crystal & space group & system & functional & remark & work function [eV] \\
\hline
Rh$_6$CoPt$_2$ & - & (100) surface slab, about 11 Å thick (on the ordered crystal's own axes), with Ir for the outermost Rh & HSE06 & doubtful & 4.85 \\
Ba$_3$SrCa$_2$(110) surface & P4/mmm & 13.2 Å film & PBEsol & - & 2.48 \\
CrSb$_3$S$_8$ & R-3m & atomically thin sheet, 1 layer & HSE06 & - & 5.52 \\
scandium monoarsenide (ScAs) & - & (001) surface slab, about 14 Å thick, with Lu for the outermost Sc & r²SCAN-L & doubtful & 3.99 \\
PdNiGeSi(100) surface & Pmn2$_1$ & 8.3 Å film & r2SCAN & - & 4.67 \\
TaMoN & Cm & (010) surface, 7.3 Å film & MVS & - & 3.74 \\
BaSrF2 & R-3m & (11-20) surface, 6.6 Å film & HSE06 & - & 2.09 \\
Hf5Zn & P4/mmm & (110) surface, 8.9 Å film & LDA & - & 3.64 \\
TaRuCoGa & F-43m & (110) surface, 8.5 Å film & AM05 & - & 4.29 \\
Zr$_8$Au(001) surface & I4/mmm & 8.4 Å film & HSE06 & - & 3.54 \\
Mn$_3$Ga$_2$Al$_2$(100) surface & C2/m & 8.1 Å film & LDA & - & 4.61 \\
PtAu(100) surface & Cmmm & 8.3 Å film & HSE06 & - & 4.95 \\
Mn$_3$Sn$_2$ & - & (10-11) surface slab, about 9 Å thick, with Pb for the outermost Sn & r2SCAN & doubtful: the result may owe much to the strain of another method's geometry & 4.34 \\
AuCu$_5$Sn$_6$(11-20) surface & R-3 & 10.8 Å film & r2SCAN & - & 4.49 \\
NbV$_2$C(010) surface & Cmcm & 8.8 Å film & HSE06 & - & 3.90 \\
Ca2AgN & Cmcm & (001) surface, 14.6 Å film & optB88-vdW & - & 3.11 \\